Calculated properties

Sr2AgAuO4 [C2/m] by SevenNet-l3i5 (machine-learned potential) → volume 16.3 Å3/atom
LaPd$_{2}$Ga [R-3m, rhombohedral] by HSE → lowest q = 0 optical phonon frequency ν$_{opt}$ (minus sign if imaginary) 85.05 cm-1
V$_{2}$O [P-3m1, trigonal] by SevenNet-l3i5 (machine-learned potential) (remark: doubtful: it relaxed to a cell whose proportions differ from the given one's by over 8%) → volume 12.8 Å3/atom
calcium hexafluoroplumbate(IV) [R-3, rhombohedral] by r²SCAN → density 5.981 g/cm³, avg. NN distance r$_{NN}$ 2.143 Å, unit-cell parameter a 6.953 Å, c-axis lattice parameter 7.187 Å, Ca-site bond length averaged over the 12 nearest neighbours 2.644 Å
germanous oxide [Fm-3m, cubic] by GGA-PBEsol → volume 13.0 Å3/atom
Y$_{4}$Ru$_{3}$Pd [P4/mmm, tetragonal] by HSE → formation enthalpy -0.61 eV atom⁻¹
hcp Au [P63/mmc] by HSE12s (remark: without LO-TO splitting) → maximum zone-center phonon frequency (no LO-TO splitting) 142 cm-1
AlBiSe [P2$_{1}$/m, monoclinic], ε = +2.4% along [010], all other strain components zero by LDA → lowest q = 0 optical phonon frequency ν$_{opt}$ (minus sign if imaginary) 49.27 cm-1
Ti$_{3}$P [Pm-3n, cubic] by PBEsol+DMFT → highest long-lived on-site d-electron moment in the paramagnetic (PM) phase 0.234 μ_B, largest instantaneous d-electron local moment 1.663 μ_B, effective mass enhancement 1.226
LiTaSe3 [R3c] by r²SCAN+D3(BJ)-ATM (remark: doubtful: the cells may differ in a second way, such as a distortion that only some of them made, so their differences needn't come from the stated change) → static dielectric constant 45.0
Nb$_{2}$FePtSn$_{2}$ [I-42d, tetragonal], (100) biaxial strain, ε = +3% by r²SCAN → lowest q = 0 optical phonon frequency ν$_{opt}$ (minus sign if imaginary) 86.41 cm-1
CIN [R3m], at 1 GPa by r²SCAN+D3(BJ) → lowest q = 0 optical phonon frequency ν$_{opt}$ (minus sign if imaginary) 152.7 cm-1
YHTeSe [Pm] by r²SCAN+D3(BJ) → volume 27.0 Å3/atom
V$_{6}$B$_{3}$C [Amm2, orthorhombic], at the lattice parameters of Mo$_{6}$B$_{3}$C by r²SCAN → electronic DOS in a window of about ±0.2 eV centered on the Fermi energy 0.352 states/eV per atom
CaMg2SeS2 [Immm] by PET-MAD-S 1.6 (machine-learned potential) → bulk modulus B 65 GPa
27R-carborundum [R3m, rhombohedral], ε = +2% along [0001], all other strain components zero by EV93 → calculated minimum vertical band gap 3.348 eV [experiment: unstrained SiC (cubic, F-43m): smallest direct gap = 6.0 eV (300 K)]
ZrSn$_{3}$S$_{4}$Se$_{4}$ [P3m1, trigonal] by rVV10 → m$_{h}$* (harmonic average over directions) 0.743 m_e
Pb$_{5}$SSe$_{3}$Te [I4mm, tetragonal] by HSE → unit-cell parameter a 4.390 Å, c-axis lattice parameter 31.42 Å, density 7.857 g/cm³, avg. NN distance r$_{NN}$ 2.946 Å, smallest first-neighbour distance of tellurium 3.136 Å, maximum distance from Te to its first-shell neighbors 3.397 Å
HfPdNiAl [P63mc] by SOGGA → formation enthalpy -0.72 eV atom⁻¹
LaPd$_{2}$As$_{2}$ [I4/mmm, tetragonal], at the lattice parameters of CaPd$_{2}$As$_{2}$ by SCAN → electronic DOS in a window of about ±0.2 eV centered on the Fermi energy 0.297 states/eV per atom
Au$_{3}$PtGa$_{4}$ [P4/mmm, tetragonal] by r²SCAN → electronic DOS in a window of about ±0.2 eV centered on the Fermi energy 0.280 states/eV per atom
Ag$_{4}$Au$_{2}$TaNbS$_{8}$ [P-4m2, tetragonal] by r²SCAN+SOC → volume 27.1 Å3/atom
In$_{4}$As$_{2}$PSb [I-4, tetragonal], (001) biaxial strain, ε = +2% by GFN1-xTB (tight binding) → E(ε) − E(0) 3.015 meV/atom, direction-averaged in-plane stress σ$_{ip}$ (positive for tension) 0.823 GPa
TaTiNb$_{4}$Si$_{4}$ [P4/m, tetragonal], (001) biaxial strain, ε = +0.5% by HSE03 → electronic DOS in a window of about ±0.2 eV centered on the Fermi energy 0.439 states/eV per atom, E(ε) − E(0) 1.060 meV/atom, direction-averaged in-plane stress σ$_{ip}$ (positive for tension) 2.027 GPa
Ca$_{2}$Au [I4/mmm, tetragonal] by r²SCAN → phonon-limited basal-plane resistivity at room temperature 13.15 μΩ·cm, phonon-limited resistivity along the c axis at room temperature 12.61 μΩ·cm, dimensionless electron–phonon coupling λ$_{el}$-ph 0.248, electron mean free path (EMFP) at room temperature 11.82 nm
CdAl$_{2}$Te$_{4}$ [P-42m, tetragonal], at the lattice parameters of ZnAl$_{2}$Te$_{4}$ by GW (G0W0@HSE06) → calculated minimum vertical band gap 2.588 eV
Zr$_{5}$TaAl$_{3}$C$_{3}$ [Cm, monoclinic] by GGA-PBEsol → bulk modulus B 138 GPa
ZrInAl$_{2}$ [P4/mmm, tetragonal] by PET-OMAD-S (machine-learned potential) → lowest q = 0 optical phonon frequency ν$_{opt}$ (minus sign if imaginary) 126.3 cm-1
Y6P3TeSe2 [C2/m] by HSE → calculated VBM–CBM gap 0.00 eV
MgCdO$_{2}$ [R-3m, rhombohedral] by GGA-PBEsol → static dielectric constant 15.9
Nb3AuN [Pm-3m] by HSE → calculated VBM–CBM gap 0.00 eV
Cd$_{2}$Zn$_{3}$S$_{2}$Te$_{3}$ [R3m, rhombohedral], pressurized to 1 GPa by MACE-MPA-0 (machine-learned potential) → volume 28.0 Å3/atom